{"compound": "one Ga atom on suspended single-layer 1H-MoSe2 with a vacancy cluster of one Mo plus three nearest-neighbour Se atoms, cut from the top face", "method": "RPBE on r²SCAN+rVV10 geometries", "remark": "not checked against measurements; a trap on the path costs more to leave; from below, a trap on the path costs more to leave; leaving the opening costs more", "energy barrier for penetration through the sheet from above, measured from the landing site [eV]": 0.20, "activation energy for passing through the sheet from below, starting from the landing site [eV]": 0.11}
{"compound": "one Li atom on a suspended 1H-MoS2 monolayer having a single upper-face S vacancy, with 6% biaxial tensile strain", "method": "rev-vdW-DF2 on r²SCAN+rVV10 geometries", "remark": "not checked against measurements", "energy barrier for penetration through the sheet from above, measured from the landing site [eV]": 2.21, "activation energy for passing through the sheet from below, starting from the landing site [eV]": 2.31}
{"compound": "one Zr atom on unsupported monolayer h-BN with a hole formed by removing one N and its three neighbours, its 6 rim atoms each bonded to one H", "method": "HSE06+rVV10 on r²SCAN+rVV10 geometries", "remark": "not checked against measurements; assumes that the spin changes freely", "penetration barrier through the sheet from the landing site [eV]": 1.12}
{"compound": "one S atom on free-standing graphene with a trivacancy", "method": "rev-vdW-DF2 on r²SCAN+rVV10 geometries", "remark": "r2SCAN+rVV10 missed the one such barrier measured; bonds of the sheet break open; only between two bound sites, not for getting free; the top is a crossing of two spin states, not a saddle; leaving the opening costs more; partly strain, at r2SCAN+rVV10's lattice constant", "penetration barrier through the sheet from the landing site [eV]": 0.63}
{"compound": "one Sr atom on free-standing monolayer 1T-TiS2 with two S vacancies, one in each face and as close as they can be", "method": "RPBE on r²SCAN+rVV10 geometries", "remark": "not checked against measurements; the empty opening is metastable", "penetration barrier through the sheet from the landing site [eV]": 1.93}
{"compound": "single Ga atom on unsupported 1H-phase MoTe2 monolayer with one Mo atom removed", "method": "r²SCAN+rVV10", "remark": "not checked against measurements; a trap on the path costs more to leave; the highest hop lies on one face, not in the crossing; assumes that the spin changes freely; leaving the opening costs more", "penetration barrier through the sheet from the landing site [eV]": 0.31}
{"compound": "one Hf adatom on free-standing monolayer 1H-MoS2 carrying a columnar O double substitution of S", "method": "HSE06+rVV10 on r²SCAN+rVV10 geometries", "remark": "not checked against measurements; the atom pulls one of the sheet's from its place", "penetration barrier through the sheet from the landing site [eV]": 2.58}
{"compound": "one Br atom on free-standing graphene with a divacancy whose 4 rim atoms each carry one H", "method": "HSE06-D3(BJ) on r²SCAN+rVV10 geometries", "remark": "r2SCAN+rVV10 missed the one such barrier measured; the atom probably desorbs more easily than it passes; partly strain, at r2SCAN+rVV10's lattice constant", "penetration barrier through the sheet from the landing site [eV]": 4.63}
{"compound": "single Sc atom on freestanding 1H-MoTe2 monolayer with an Te divacancy formed by removing the top and bottom Te atoms of one column", "method": "rev-vdW-DF2 on r²SCAN+rVV10 geometries", "remark": "not checked against measurements; a trap on the path costs more to leave; leaving the opening costs more", "penetration barrier through the sheet from the landing site [eV]": 0.89}
{"compound": "one Si atom on free-standing monolayer 1H-WS2 with one S vacancy in the upper face", "method": "HSE06-D3(BJ) on r²SCAN+rVV10 geometries", "remark": "r2SCAN+rVV10 missed the one such barrier measured; bonds of the sheet break open; the atom probably desorbs more easily than it passes; assumes that the spin changes freely; partly strain, at r2SCAN+rVV10's lattice constant", "penetration barrier from the landing site, approaching from above [eV]": 4.42, "bottom-to-top penetration barrier from the landing site [eV]": 1.88}
{"compound": "one H atom on free-standing monolayer h-BN with a six-atom hole (one ring) whose 6 rim atoms each carry one H", "method": "rev-vdW-DF2 on r²SCAN+rVV10 geometries", "remark": "r2SCAN+rVV10 missed the one such barrier measured; a lower path may be missing; changing places with one of the sheet's atoms may be far easier; changing places with one of the sheet's atoms is probably far easier; partly strain, at r2SCAN+rVV10's lattice constant", "penetration barrier through the sheet from the landing site [eV]": 0.70, "TS energy for crossing the sheet (free-atom reference) [eV]": 0.06, "energy of the penetration transition state referenced to ½ H2 [eV]": 2.48, "E_TS for crossing the sheet vs an adatom on the pristine sheet [eV]": 0.13}
{"compound": "lone scandium adatom on suspended monolayer 1H-WS2 with one oxygen dopant replacing an S atom of the upper face", "method": "RPBE on r²SCAN+rVV10 geometries", "remark": "not checked against measurements", "energy barrier for penetration through the sheet from above, measured from the landing site [eV]": 4.65, "activation energy for passing through the sheet from below, starting from the landing site [eV]": 3.56}